Computed values

* (101̄0)-oriented Hf1 N1 surface (P6₃/mmc), 5.4 Å film: GGA-PBEsol surface energy γ 2.3 J/m2
* Bi7SbTe12 (R3m): PBE+D3(BJ) average volume per atom 33 Å³/atom
* (101̄0)-oriented In1 N3 Sc2 surface (P3̄m1), 11.3 Å film: HSE IP 4.1 eV
* (112̄0)-oriented CuPt-ordered GaP₀.₅As₀.₅ surface (R3m), 11.8 Å film: MACE-MPA-0 (machine-learned potential) surface energy γ 0.6 J/m2
* Al1 Ir2 Ti1 (P4/mmm), neutral oxygen interstitial, 32-atom cell: r²SCAN electronic DOS in a window of about ±0.4 eV centered on the Fermi energy 0.326 states/eV per atom
* (112̄0)-oriented ordered Hf₀.₅Zr₀.₅N surface (P6̄m2), 4.7 Å film: GGA-PBEsol surface energy γ 2.8 J/m2
* (112̄0)-oriented ordered Ga₀.₅Al₀.₅P surface (P3m1), 3.9 Å film: revPBE+D3 electron affinity 3.7 eV
* rocksalt SrSe (Fm3̄m): SevenNet-l3i5 (machine-learned potential) E_form -2.1 eV/atom; vs expt.: formation enthalpy -385.8 kJ/mol (298 K)
* (101̄0)-oriented Ni1 Pd1 surface (R3̄m), 5.3 Å film: LDA magnetic moment per atom 0.6 μB/atom
* ordered In₀.₅Al₀.₅Sb (R3m), silicon incorporated on the aluminum sublattice, under +0.75% of biaxial strain in the (0001) plane ({111} on the underlying cubic axes), 1 in 7: PBEsol+D3 (remark: doubtful: it includes the strain energy of another functional's geometry) ΔE_sub 1.4 eV
* (112̄0)-oriented Cd1 Mg1 S1 Se1 surface (P3m1), 8.3 Å film: r²SCAN IP 6.5 eV
* SrAg2, (110) film, about 8 Å thick: GGA-PBEsol E_vac − EF 3.3 eV